First-principles data

- MgY2Rh4P3 (C222, no. 21), hafnium substituting for yttrium, 1 in every 6 substituted: rev-vdW-DF2 density of states N(E) averaged over approximately E_F ± 0.4 eV 0.452 states/eV per atom
- ZrTiSe3Te (Pm), Sb substituting for Te (next to 2 Ti and 1 Zr), 1 in 4: r²SCAN+D3(BJ) substitutional energy 1.30 eV
- Rh2ZnGe (Fm-3m), (110) surface, 8.4 Å film: optB88-vdW (remark: doubtful: it includes the strain energy of another functional's geometry) surface energy γ 1.17 J m-2
- Ti3Pd5 (P4/mmm, no. 123): HISS density of states N(E) averaged over approximately E_F ± 0.4 eV 0.446 states/eV per atom
- TaRhCo4 (F-43m, no. 216), scandium substituting for tantalum, 1 in every 4 substituted: PBEsol+DMFT highest long-lived on-site d-electron moment in the paramagnetic (PM) phase 0.655 Bohr magnetons, max. instantaneous d moment 1.563 Bohr magnetons
- CsPbI3 (Cmcm, no. 63), neutral cesium vacancy, vs. pure elements, 30 atoms/cell: MACE-MPA-0+D3(BJ) (machine-learned potential) formation energy 3.52 eV
- Ti2Pd2Ni2InAl (P-4m2), Li substituting for Pd, 1 in 8: r²SCAN+rVV10 substitutional energy 1.06 eV
- YPd4Zn8 (C2/m, no. 12), neutral yttrium-on-palladium antisite, 26-atom host supercell: HSE03 density of states N(E) averaged over approximately E_F ± 0.4 eV 0.372 states/eV per atom
- Te2SeO7 (Pmn21), sheet, 1 layer: PBEsol+D3 IP 7.83 eV
- AgAlO2, slab cut parallel to the (100) plane, around 11 angstroms thick, outermost silver swapped out for gold: HSE12+SOC calculated band gap 3.24 eV
- Ra2YMoO6 (Fm-3m), (110) surface, 8.9 Å film: r²SCAN+rVV10 (remark: doubtful: it includes the strain energy of another functional's geometry) surface energy γ 1.49 J m-2
- zeta′-Au5Sn, cobalt substituting for tin, 1 in every 4 substituted: r2SCAN (remark: doubtful) substitutional energy 0.78 eV
- Hf6SiBi2 (P31m): r2SCAN density of states N(E) averaged over approximately E_F ± 0.4 eV 0.525 states/eV per atom
- ZrSnPtS6 (P3m1, no. 156), antimony substituting for sulfur (site 2 of 6), 1 in every 24 substituted: N12 calculated HOMO-LUMO energy gap ΔE_HL 0.000 eV
- HfTi3Mn3Ir (Pmmm): PBEsol density of states N(E) averaged over approximately E_F ± 0.4 eV 0.873 states/eV per atom, spin polarization ratio near the Fermi energy -27.17 %, Voigt–Reuss–Hill shear modulus 87.27 GPa, E_VRH 228.7 GPa, largest normal-mode wavenumber at the simulation cell's Brillouin-zone center 304.4 cm⁻¹, largest on-site spin moment 0.533 Bohr magnetons
- Nb3AuN (R-3m): TM density of states N(E) averaged over approximately E_F ± 0.4 eV 0.742 states/eV per atom
- ordered In0.125Ga0.375Al0.5As (Pm, no. 6): r2SCAN lattice parameter a 6.986 Å, unit-cell parameter b 4.041 Å, c 13.31 Å
- La3TiAlS7 (P63, no. 173), silicon substituting for aluminum, 1 in every 4 substituted: r2SCAN substitutional energy 2.06 eV
- WPtAl (I-4m2), neutral W vacancy (next to 6 Al, 4 Pt and 2 W), 24-atom cell: r²SCAN+rVV10 density of states N(E) averaged over approximately E_F ± 0.4 eV 0.514 states/eV per atom
- Ca3N2 (11-20) (P-3m1, no. 164), 7.7 Å thick layer: HSEsol calculated smallest valence-to-conduction band gap at the same k-point 1.331 eV [measured: bulk Ca3N2 (α, anti-bixbyite, Ia-3): band gap = 1.55 eV]
- Sc3NiAu2 (P4/mmm), Cu substituting for Ni, 1 in 4: optPBE-vdW density of states N(E) averaged over approximately E_F ± 0.4 eV 0.843 states/eV per atom
- Ni3InSn2 (P6/mmm): r2SCAN lattice parameter a 5.277 Å, c 4.229 Å
- CaCuAs (P31m, no. 157), nickel substituting for copper, 1 in every 9 substituted: PBEsol (remark: doubtful) substitutional energy 0.28 eV
- Cr3Ni (Pm-3n), Zn substituting for Ni, 1 in 8: PBEsol density of states N(E) averaged over approximately E_F ± 0.4 eV 1.305 states/eV per atom
- ordered HfAs0.5P0.5 (R3m, no. 160), neutral arsenic vacancy, vs. pure elements, 52 atoms/cell: HSE06 (remark: doubtful: it includes the strain energy of another functional's geometry) formation energy 4.11 eV
- In4Ga3Sb7 (I-4m2, no. 119), zinc substituting for gallium (site 2 of 2), 1 in every 6 substituted: HSE06 calculated widest band gap in the vicinity of the Fermi level 0.377 eV, calculated HOMO-LUMO energy gap ΔE_HL 0.000 eV
- In2GaAl2BAs6 (Cm, no. 8): HSE06 mean bond length at the Ga site for 4-fold coordination 2.424 Å, mean bond length at the In site for 4-fold coordination 2.613 Å
- Zn2SnGeN4 (Pmn21): r2SCAN calculated widest band gap in the vicinity of the Fermi level 1.031 eV, calculated HOMO-LUMO energy gap ΔE_HL 1.031 eV
- Ba2Ta2O7 (110) (C2/m, no. 12), 12.4 Å thick layer: r2SCAN IP 6.30 eV
- Sr3Ni (P6322, no. 182): HSE06 mean atomic volume 41.5 Å^3/atom
- Sc2HfSiO7 (Cm, no. 8), neutral oxygen vacancy (site 2 of 5), 44-atom host supercell: DD-RSH-CAM calculated widest band gap in the vicinity of the Fermi level 4.149 eV, calculated HOMO-LUMO energy gap ΔE_HL 3.921 eV
- MgTaPt2, slab cut parallel to the (110) plane, with a thickness of about 12 Å: r2SCAN density of states N(E) averaged over approximately E_F ± 0.2 eV 0.575 states/eV per atom